Computed values

| Formula | Symmetry | System | Theory | Remark | Result |
|---|---|---|---|---|---|
| IrSi | #62 | Re solute, rich limits from the elemental reference phases or the onset of spontaneous vacancy formation, neglecting secondary compound phases | PBEsol on r2SCAN geometries | the same calculation in r2SCAN missed its lab check | activation energy for Ir-vacancy-mediated diffusion at equilibrium under Ir-rich conditions, referenced to the most stable site 4.81 eV; equilibrium activation energy Q for diffusion via Ir vacancies in the Si-rich limit, measured from its lowest-energy site 3.36 eV |
| subsurface interstitial F under the Cu(111) surface | - | the most weakly bound atom of an adsorbed layer of 5.9 F atoms/nm² (3 per cell), with the others left on the surface, most stable site 2.15 to 4.3 Å deep | rev-vdW-DF2 | this method missed its lab check on pure metals; a host atom moved far off its site; metastable, as a structure with a displaced host atom lies lower | E_rel with respect to F_ads 2.76 eV |